Computed values

According to DFT-r2SCAN, monoclinic Ga4N3P [Cm, monoclinic] has a volume of 13 Å3/atom.